Crystal	Case	Theory	Mean static permittivity (at fixed strain)	Lowest principal static permittivity (at fixed strain)	Middle principal static permittivity (at fixed strain)	Highest principal static permittivity (at fixed strain)
P21/c Hf0.25Zr0.75O2 with 3.12% of the cations replaced by Sr, charge-balanced by O vacancies at 1.56% site concentration	stress-free, one quasi-random Zr24Hf7SrO63 cell	LDA	19.0	15.7	19.9	21.5
P21/c ZrO2 with 18.8% of the cations replaced by Sc, charge-balanced by O vacancies at 4.69% site concentration	stress-free, one quasi-random Zr26Sc6O61 cell	LDA	18.2	15.8	18.6	20.2